DFT results

Pb8SSe7 (Amm2) was studied in TASK, where its calculated direct band gap equals 1.303 eV. Hf2O8SiSn (P-1) (+1% biaxial strain in the (010) plane) was studied in DFT (PBE), where its calculated direct band gap equals 2.852 eV. InBr3 (P63/m) was studied in BLYP (remark: doubtful: it relaxed to a cell whose proportions differ from the given one's by over 8%), where its calculated direct band gap equals 1.589 eV. Within HSE06@PBE, a freestanding sheet of MoTe2 is found to have a calculated direct band gap of 1.606 eV.